1. the reaction SiH4* → SiH3* + H* on Si-terminated NbSi2(10-12) precovered with 7.8 CH3 per nm², 1.53 nm² cell: harmonic transition-state theory on RPBE//rev-vdW-DF2 (remark: the surface itself rearranges; the layer rearranges into a higher form than its reference, and a lower one may exist; may include a further rebuilding of the surface; the reactant is unbound in this method, so this means little) log10 of the forward rate constant in s⁻¹ (200 °C) 13.0, log10 of the forward rate constant in s⁻¹ (300 °C) 13.1, log10 of the forward rate constant in s⁻¹ (400 °C) 13.1
2. the reaction MoH(Cp)* → MoH* + (Cp)* on Mo/Si-terminated tetragonal MoSi2(110): harmonic transition-state theory on r2SCAN+rVV10//rev-vdW-DF2 (remark: the same calculation in rev-vdW-DF2 missed its lab check on barriers; the saddle has no imaginary mode on a rigid slab) log10 of the forward rate constant in s⁻¹ (200 °C) -18.5, log10 of the forward rate constant in s⁻¹ (300 °C) -12.8, log10 of the forward rate constant in s⁻¹ (400 °C) -8.8, log10 of the backward rate constant in s⁻¹ (300 °C, per site at unit coverages) 8.9
3. breakdown of CH3OH* into CH3* and OH* on an Rh(211) surface carrying a preadsorbed Cl layer of 5.6 atoms per nm², in-plane cell area 1.07 nm²: harmonic transition-state theory on rev-vdW-DF2 (remark: this method missed its lab check on clean surfaces' barriers) log10 of the forward rate constant in s⁻¹ (200 °C) -6.7, log10 of the forward rate constant in s⁻¹ (300 °C) -3.4, log10 of the forward rate constant in s⁻¹ (400 °C) -1.0, log10 of the backward rate constant in s⁻¹ (300 °C, per site at unit coverages) -1.8, log10 of the reaction probability per collision from the gas (300 °C, if the layer doesn't block it) -13.8
4. reaction Co(EtCp)2* → Co(EtCp)* + (EtCp)* on Si-terminated CoSi2(111) precovered with 4.7 I per nm², in-plane cell area 1.49 nm²: harmonic transition-state theory on r2SCAN+rVV10//rev-vdW-DF2 (remark: the same calculation in rev-vdW-DF2 missed its lab check on clean surfaces' barriers; includes a transfer of charge that depends on the cell, and is probably overstated; DFT didn't follow the whole path; may be too fast, as any rise to the separated fragments isn't counted) log10 of the forward rate constant in s⁻¹ (200 °C) -7.7, log10 of the forward rate constant in s⁻¹ (300 °C) -3.9, log10 of the forward rate constant in s⁻¹ (400 °C) -1.3
5. the reaction RuCl2(CO)3* → RuCl(CO)3* + Cl* on Ru(0001) precovered with 7.9 CO per nm², 1.02 nm² cell: harmonic transition-state theory on r2SCAN+rVV10//rev-vdW-DF2 (remark: the same calculation in rev-vdW-DF2 missed its lab check on clean surfaces' barriers; may be too fast, as any rise to the separated fragments isn't counted) log10 of the forward rate constant in s⁻¹ (200 °C) 9.3, log10 of the forward rate constant in s⁻¹ (300 °C) 9.9, log10 of the forward rate constant in s⁻¹ (400 °C) 10.3, log10 of the reaction probability per collision from the gas (300 °C, if the layer doesn't block it) 0.0
6. the reaction RuF4* → RuF3* + F* on Al-terminated RuAl(100) precovered with 7.4 C per nm², 1.07 nm² cell: harmonic transition-state theory on r2SCAN+rVV10//rev-vdW-DF2 (remark: the same calculation in rev-vdW-DF2 missed its lab check on clean surfaces' barriers; the surface itself rearranges; the layer rearranges into a lower form than its reference; the layer has a lower arrangement that the search missed; counts from the reactant's rearranged layer; the search may have missed a lower arrangement of the layer; further bonds break past the saddle) log10 of the forward rate constant in s⁻¹ (200 °C) 8.7, log10 of the forward rate constant in s⁻¹ (300 °C) 9.5, log10 of the forward rate constant in s⁻¹ (400 °C) 10.1
7. breakdown of IrCl(CO)3* into IrCl(CO)2* and CO* on an Ir(111) surface carrying a preadsorbed O layer of 7.8 atoms per nm², in-plane cell area 1.03 nm²: harmonic transition-state theory on r2SCAN+rVV10//rev-vdW-DF2 (remark: the same calculation in rev-vdW-DF2 missed its lab check on clean surfaces' barriers; the layer rearranges into a higher form than its reference, and a lower one may exist; may be too fast, as any rise to the separated fragments isn't counted) log10 of the forward rate constant in s⁻¹ (200 °C) 8.7, log10 of the forward rate constant in s⁻¹ (300 °C) 9.4, log10 of the forward rate constant in s⁻¹ (400 °C) 9.8, log10 of the reaction probability per collision from the gas (300 °C, if the layer doesn't block it) 0.0
8. reaction Al(N(CH3)2)3* → Al(N(CH3)2)2* + N(CH3)2* on Al-terminated θ-CuAl2(001) precovered with 2.2 hfac per nm², 1.83 nm² cell, hfac: hexafluoroacetylacetonate: harmonic transition-state theory on RPBE//rev-vdW-DF2 (remark: the surface itself rearranges; the layer rearranges into a higher form than its reference, and a lower one may exist; the layer has a lower arrangement that the search missed; the search may have missed a lower arrangement of the layer; may be too fast, as any rise to the separated fragments isn't counted; the reactant is unbound in this method, so this means little) log10 of the forward rate constant in s⁻¹ (200 °C) -6.6, log10 of the forward rate constant in s⁻¹ (300 °C) -3.3, log10 of the forward rate constant in s⁻¹ (400 °C) -1.0
9. reaction Rh(CH2CHCH2)(CO)2* → Rh(CH2CHCH2)(CO)* + CO* on Si-terminated MnP-type RhSi(011) (axes b < a < c) precovered with 7.6 Cl per nm², in-plane cell area 1.58 nm²: harmonic transition-state theory on optB88-vdW//rev-vdW-DF2 (remark: the same calculation in rev-vdW-DF2 missed its lab check on clean surfaces' barriers; the layer rearranges into a higher form than its reference, and a lower one may exist; may be too fast, as any rise to the separated fragments isn't counted) log10 of the forward rate constant in s⁻¹ (200 °C) 12.7, log10 of the forward rate constant in s⁻¹ (300 °C) 12.9, log10 of the forward rate constant in s⁻¹ (400 °C) 13.1, log10 of the reaction probability per collision from the gas (300 °C, if the layer doesn't block it) 0.0
10. (CH3)3CNH2* dissociation to CH3C(CH2)(CH3)NH2* + H* on Cl/Mo(110) with 8.0 Cl atoms/nm², in-plane cell area 1.12 nm²: harmonic transition-state theory on rev-vdW-DF2 (remark: this method missed its lab check on clean surfaces' barriers; the layer rearranges into a higher form than its reference, and a lower one may exist; the barrier may be too high, as the path starts above the reactants' lowest state; may be too fast, as any rise to the separated fragments isn't counted) log10 of the forward rate constant in s⁻¹ (200 °C) -1.2, log10 of the forward rate constant in s⁻¹ (300 °C) 1.1, log10 of the forward rate constant in s⁻¹ (400 °C) 2.6
11. I loss from cyclic CH(SiI)CHCHCHCH* to cyclic CH(Si)CHCHCHCH* and adsorbed I on Si-terminated Mo5Si3(110): harmonic transition-state theory on RPBE//rev-vdW-DF2 (remark: a bond is so stretched that an adsorbate may be little more than its pieces; the barrier may be far too high, as the path may not begin at the reactant's lowest pose) log10 of the forward rate constant in s⁻¹ (200 °C) 10.2, log10 of the forward rate constant in s⁻¹ (300 °C) 10.7, log10 of the forward rate constant in s⁻¹ (400 °C) 11.0
12. reaction AlI3* → AlI2* + I* on Al/Ni-terminated NiAl(110) precovered with 3.7 (Cp) per nm², in-plane cell area 1.64 nm²: harmonic transition-state theory on r2SCAN+rVV10//rev-vdW-DF2 (remark: the same calculation in rev-vdW-DF2 missed its lab check on clean surfaces' barriers; an adsorbed state may be short-lived; it may split as it lands; the barrier may be too high, as the path starts above the reactants' lowest state; the saddle has no imaginary mode on a rigid slab; may be too fast, as any rise to the separated fragments isn't counted) log10 of the forward rate constant in s⁻¹ (200 °C) -5.0, log10 of the forward rate constant in s⁻¹ (300 °C) -1.9, log10 of the forward rate constant in s⁻¹ (400 °C) 0.2
13. reaction Si(CH3)(OC(CH3)(CHC(CH3)(O)))* → acac* + SiCH3* on Pt(111), acac: acetylacetonate: harmonic transition-state theory on RPBE//rev-vdW-DF2 log10 of the forward rate constant in s⁻¹ (200 °C) 6.9, log10 of the forward rate constant in s⁻¹ (300 °C) 8.1, log10 of the forward rate constant in s⁻¹ (400 °C) 9.0, log10 of the backward rate constant in s⁻¹ (300 °C, per site at unit coverages) 11.7
14. the reaction Zr(CH3)2(Cp)* → Zr(CH3)(Cp)* + CH3* on Si-terminated ZrSi2(021) (axes c < a < b): harmonic transition-state theory on RPBE//rev-vdW-DF2 log10 of the forward rate constant in s⁻¹ (200 °C) 7.8, log10 of the forward rate constant in s⁻¹ (300 °C) 8.5, log10 of the forward rate constant in s⁻¹ (400 °C) 8.9, log10 of the backward rate constant in s⁻¹ (300 °C, per site at unit coverages) 0.5
15. the reaction Al(CH3CH(CH2)CH3)(Cp)* → Al(Cp)* + CH3CH(CH2)CH3* on Al/Cu-terminated η2-CuAl(001) (axes b < c < a): harmonic transition-state theory on rev-vdW-DF2 (remark: this method missed its lab check on barriers) log10 of the forward rate constant in s⁻¹ (200 °C) 8.5, log10 of the forward rate constant in s⁻¹ (300 °C) 9.2, log10 of the forward rate constant in s⁻¹ (400 °C) 9.7, log10 of the backward rate constant in s⁻¹ (300 °C, per site at unit coverages) 7.0
16. Al(CH3)2(Cp)(ads) → Al(CH3)2(ads) + Cp(ads) on CoAl(110) with Al/Co termination: harmonic transition-state theory on optB88-vdW//rev-vdW-DF2 (remark: the same calculation in rev-vdW-DF2 missed its lab check on barriers; an adsorbate's ring lies on the surface, and has nearly left its metal; a lower path, on which other bonds change too, may exist; further bonds break past the saddle) log10 of the forward rate constant in s⁻¹ (200 °C) 10.7, log10 of the forward rate constant in s⁻¹ (300 °C) 11.1, log10 of the forward rate constant in s⁻¹ (400 °C) 11.3
17. surface reaction TiCl4* + SiI3* → TiCl3* + SiClI3* on the mixed Si/Ti-terminated C54-TiSi2(131) surface (axes a < b < c): harmonic transition-state theory on optB88-vdW//rev-vdW-DF2 (remark: the same calculation in rev-vdW-DF2 missed its lab check on barriers; the saddle has no imaginary mode on a rigid slab; close to its periodic image, so may depend on the cell's size; a much lower path may exist; a reactant or product has no intact minimum; further bonds break past the saddle) log10 of the forward rate constant in s⁻¹ (200 °C, per site at unit coverages) -2.5, log10 of the forward rate constant in s⁻¹ (300 °C, per site at unit coverages) 0.2, log10 of the forward rate constant in s⁻¹ (400 °C, per site at unit coverages) 2.1
18. reaction HfH(cyclo[CCHCHCHCH])(NH)Cl* → HfH(cyclo[CCHCHCHCH])Cl* + NH* on Hf/N-terminated HfN(100): harmonic transition-state theory on RPBE//rev-vdW-DF2 log10 of the forward rate constant in s⁻¹ (200 °C) -1.8, log10 of the forward rate constant in s⁻¹ (300 °C) 0.9, log10 of the forward rate constant in s⁻¹ (400 °C) 2.7, log10 of the backward rate constant in s⁻¹ (300 °C, per site at unit coverages) 8.0
19. splitting of surface-bound CH2NH2 into surface-bound CHNH2 and one hydrogen adatom on the nickel/silicon-terminated (010) face of NiSi (b the shortest axis, c the longest): harmonic transition-state theory on rev-vdW-DF2 (remark: this method missed its lab check on barriers) log10 of the forward rate constant in s⁻¹ (200 °C) 0.3, log10 of the forward rate constant in s⁻¹ (300 °C) 2.7, log10 of the forward rate constant in s⁻¹ (400 °C) 4.4, log10 of the backward rate constant in s⁻¹ (300 °C, per site at unit coverages) 4.4
20. surface reaction Si3H8_ads → SiH3SiH2_ads + SiH3_ads at the Si/Ti-terminated (0001) surface of Ti5Si3: harmonic transition-state theory on optB88-vdW//rev-vdW-DF2 (remark: the same calculation in rev-vdW-DF2 missed its lab check on barriers; the program warned about an electronic state; it probably has a faster way to split; no saddle, as the path falls straight to the products) log10 of the forward rate constant in s⁻¹ (200 °C) 11.7, log10 of the forward rate constant in s⁻¹ (300 °C) 11.7, log10 of the forward rate constant in s⁻¹ (400 °C) 11.7, log10 of the backward rate constant in s⁻¹ (300 °C, per site at unit coverages) -4.3, log10 of the reaction probability per collision from the gas (300 °C) 0.0
21. reaction Zr(N(CH3)2)2* → Zr(CH3NCH2)(N(CH3)2)* + H* on Al-terminated D023-ZrAl3(110): harmonic transition-state theory on rev-vdW-DF2 (remark: this method missed its lab check on barriers; the barrier may be too low, as DFT didn't follow the whole path) log10 of the forward rate constant in s⁻¹ (200 °C) 8.4, log10 of the forward rate constant in s⁻¹ (300 °C) 9.2, log10 of the forward rate constant in s⁻¹ (400 °C) 9.7, log10 of the backward rate constant in s⁻¹ (300 °C, per site at unit coverages) 8.9
22. splitting of adsorbed SiI2 into adsorbed SiI and one iodine adatom on Si-terminated TaSi2(10-12) with silicon predeposited at an areal density of 15.7 atoms/nm², in-plane cell area 1.53 nm²: harmonic transition-state theory on optB88-vdW//rev-vdW-DF2 (remark: the same calculation in rev-vdW-DF2 missed its lab check on clean surfaces' barriers; the surface itself rearranges; the layer rearranges into a lower form than its reference; the barrier may be too high, as the path starts above the reactants' lowest state; counts from the reactant's rearranged layer; the top may be too high, as its layer is in a higher form than the reactant's; the layer is metastable) log10 of the forward rate constant in s⁻¹ (200 °C) 7.6, log10 of the forward rate constant in s⁻¹ (300 °C) 8.5, log10 of the forward rate constant in s⁻¹ (400 °C) 9.1, log10 of the backward rate constant in s⁻¹ (300 °C, per site at unit coverages) 6.7
23. reaction ScCp3* → Sc(cyclo[CCHCHCHCH])Cp2* + H* on Al/Sc-terminated Al3Sc(111) precovered with 3.4 C2H5 per nm², in-plane cell area 2.03 nm²: harmonic transition-state theory on RPBE//rev-vdW-DF2 (remark: the layer rearranges into a higher form than its reference, and a lower one may exist; the surface itself rearranges; may be too fast, as any rise to the separated fragments isn't counted; the reactant is unbound in this method, so this means little) log10 of the forward rate constant in s⁻¹ (200 °C) 0.4, log10 of the forward rate constant in s⁻¹ (300 °C) 2.6, log10 of the forward rate constant in s⁻¹ (400 °C) 4.2
24. surface reaction Si2H6* → SiH3SiH2* + H* on silicon-terminated Mo3Si(110) precovered with 3.0 CO/nm², in-plane cell area 1.35 nm²: harmonic transition-state theory on optB88-vdW//rev-vdW-DF2 (remark: the same calculation in rev-vdW-DF2 missed its lab check on clean surfaces' barriers; an adsorbate has partly split; the saddle has no imaginary mode on a rigid slab) log10 of the forward rate constant in s⁻¹ (200 °C) 11.1, log10 of the forward rate constant in s⁻¹ (300 °C) 11.3, log10 of the forward rate constant in s⁻¹ (400 °C) 11.5, log10 of the backward rate constant in s⁻¹ (300 °C, per site at unit coverages) 9.3
25. NH3_ad + O_ad → NH2_ad + OH_ad on HfSi(210) (Si-terminated, b < c < a): harmonic transition-state theory on RPBE//rev-vdW-DF2 log10 of the forward rate constant in s⁻¹ (200 °C, per site at unit coverages) -1.9, log10 of the forward rate constant in s⁻¹ (300 °C, per site at unit coverages) 0.5, log10 of the forward rate constant in s⁻¹ (400 °C, per site at unit coverages) 2.2, log10 of the backward rate constant in s⁻¹ (300 °C, per site at unit coverages) 8.0
26. the reaction AlI3* → AlI2* + I* on Al-terminated γ-TiAl(110) precovered with 3.7 CH3CH(CH3)O per nm², 1.37 nm² cell: harmonic transition-state theory on optB88-vdW//rev-vdW-DF2 (remark: the same calculation in rev-vdW-DF2 missed its lab check on clean surfaces' barriers; the surface itself rearranges; the layer rearranges into a higher form than its reference, and a lower one may exist; it may split as it lands; the saddle has no imaginary mode on a rigid slab; the search may have missed a lower arrangement of the layer; the barrier may be too low, as DFT didn't follow the whole path; an earlier saddle may be higher; may be too fast, as any rise to the separated fragments isn't counted) log10 of the forward rate constant in s⁻¹ (200 °C) 9.5, log10 of the forward rate constant in s⁻¹ (300 °C) 10.0, log10 of the forward rate constant in s⁻¹ (400 °C) 10.4
27. the reaction CH3N(CH3)CH2CH(O)N(CH3)CH3* → CH3N(CH3)CH(O)CHN(CH3)CH3* + H* on Co(0001): harmonic transition-state theory on r2SCAN+rVV10//rev-vdW-DF2 (remark: the same calculation in rev-vdW-DF2 missed its lab check on barriers) log10 of the forward rate constant in s⁻¹ (200 °C) -0.6, log10 of the forward rate constant in s⁻¹ (300 °C) 1.6, log10 of the forward rate constant in s⁻¹ (400 °C) 3.1, log10 of the backward rate constant in s⁻¹ (300 °C, per site at unit coverages) 4.3
28. reaction SiH4* + Cl* → SiH3* + HCl* on Si-terminated PtSi(011) (axes b < a < c) precovered with 6.3 Cl per nm², in-plane cell area 1.58 nm²: harmonic transition-state theory on optB88-vdW//rev-vdW-DF2 (remark: the same calculation in rev-vdW-DF2 missed its lab check on clean surfaces' barriers; the layer rearranges into a higher form than its reference, and a lower one may exist; only an estimate, as no saddle converged) log10 of the forward rate constant in s⁻¹ (200 °C, per site at unit coverages) 1.9, log10 of the forward rate constant in s⁻¹ (300 °C, per site at unit coverages) 3.4, log10 of the forward rate constant in s⁻¹ (400 °C, per site at unit coverages) 4.5
29. the reaction CO2* → CO* + O* on Sc/Si-terminated ScSi(010) (axes c < a < b): harmonic transition-state theory on optB88-vdW//rev-vdW-DF2 (remark: the same calculation in rev-vdW-DF2 missed its lab check on barriers; the saddle has no imaginary mode on a rigid slab) log10 of the forward rate constant in s⁻¹ (200 °C) 4.5, log10 of the forward rate constant in s⁻¹ (300 °C) 6.1, log10 of the forward rate constant in s⁻¹ (400 °C) 7.1, log10 of the backward rate constant in s⁻¹ (300 °C, per site at unit coverages) 2.8, log10 of the reaction probability per collision from the gas (300 °C) 0.0
30. loss of one N atom from adsorbed CH2N(CH2)CH2CH2N to the surface, forming CH2CH2N(CH2)CH2* and N*, on Al-terminated Ni2Al3(10-11): harmonic transition-state theory on r2SCAN+rVV10//rev-vdW-DF2 (remark: the same calculation in rev-vdW-DF2 missed its lab check on barriers) log10 of the forward rate constant in s⁻¹ (200 °C) 1.1, log10 of the forward rate constant in s⁻¹ (300 °C) 3.3, log10 of the forward rate constant in s⁻¹ (400 °C) 4.9, log10 of the backward rate constant in s⁻¹ (300 °C, per site at unit coverages) -4.7
31. Si2H6(ads) → SiH3SiH2(ads) + H(ads) on TiSi(210) (Si termination, b < c < a setting): harmonic transition-state theory on RPBE//rev-vdW-DF2 (remark: an adsorbate has partly split; the barrier may be far too high, as the path may not begin at the reactant's lowest pose; no saddle, as the path falls straight to the products) log10 of the forward rate constant in s⁻¹ (400 °C) 10.4